Neutral Cu_i in Sc3Cu2Ga9 [Immm] (relative to the pure elements, supercell of 42 atoms) was studied in LDA (remark: doubtful: it includes the strain energy of another functional's geometry), where its defect formation energy equals 0.74 eV.

Neutral Pt_Ti in Ti2PtPd [Cmmm] (relative to the pure elements, supercell of 32 atoms) was studied in HSE06 (remark: doubtful: it includes the strain energy of another functional's geometry), where its defect formation energy equals -0.77 eV.

Neutral V_Pd (next to 11 Pd and 1 Rh) in RhPd8 [I4/mmm] (Rh-rich limit, 27-atom supercell) was studied in r2SCAN+SOC (remark: doubtful: it includes the strain energy of another functional's geometry), where its defect formation energy equals 1.38 eV.

Within PET-OMat-S+D3(BJ) (machine-learned potential), neutral Se_S (site 3 of 3) in In5GaSe3S3 [P1] (relative to the pure elements, supercell of 36 atoms) is found to have a defect formation energy of 0.17 eV.

Within PBEsol, neutral Sb_Ga (next to 2 As and 2 Sb) in ordered GaAs0.25Sb0.75 [P-4m2] (relative to the pure elements, supercell of 32 atoms) is found to have a defect formation energy of 1.65 eV.

Neutral V_Se in Cd3Zn3S4Se2 [P-4m2] (relative to the pure elements, supercell of 24 atoms) was studied in r2SCAN+D3(BJ)-ATM, where its defect formation energy equals 3.06 eV.

Neutral V_Cu in Pd6CuGa [P4/mmm] (relative to the pure elements, supercell of 32 atoms) was studied in HSE06 (remark: doubtful: it includes the strain energy of another functional's geometry), where its defect formation energy equals 1.66 eV.

Neutral V_Pd (site 3 of 5) in TaPd14Cu [P4/mmm] (relative to the pure elements, supercell of 32 atoms) was studied in PET-OMat-S (machine-learned potential), where its defect formation energy equals 1.41 eV.